Computed values

hexagonal GaO3Y (space group P63cm, hexagonal)
functional: r2SCAN+rVV10
net moment: 0.00 μB/atom

hexagonal Cd2Er (space group P6/mmm, hexagonal)
functional: r2SCAN
remark: 4f moments left out
net moment: 0.00 μB/atom

Fe23B6 (space group Cmmm)
functional: r2SCAN
remark: the magnetic order is undecided
net moment: 1.96 μB/atom

monoclinic BaLiMgN3Si (space group C2/m, monoclinic)
functional: r2SCAN+rVV10
net moment: 0.00 μB/atom

monoclinic O5V2 (space group C2/m, monoclinic)
functional: r2SCAN+D4
net moment: 0.00 μB/atom

rhombohedral TaTe2 (space group R3m, rhombohedral)
functional: r2SCAN+D4
net moment: 0.00 μB/atom

rhombohedral Cu3S3Y (space group R-3, rhombohedral)
functional: r2SCAN
net moment: 0.00 μB/atom

tetragonal BIr2Zn2 (space group P4/mbm, tetragonal)
functional: PBEsol
net moment: 0.00 μB/atom

tetragonal B4C4LiTh (space group P4/mnc, tetragonal)
functional: r2SCAN
net moment: 0.00 μB/atom

cubic Au (space group Pm-3n, cubic)
functional: r2SCAN+rVV10
net moment: 0.00 μB/atom

monoclinic Ba2O6Sr (space group C2/m, monoclinic)
functional: r2SCAN
net moment: 0.00 μB/atom

tetragonal Al5LiMg2Te10 (space group I-4, tetragonal)
functional: r2SCAN+rVV10
net moment: 0.00 μB/atom